DFT results

We ran MACE-MPA-0 (machine-learned potential) on Ti₂CuAl₃ [R3̄m] (under biaxial strain of +0.75% in the (112̄0) plane) and found that its atomic volume is 15 Å^3/atom.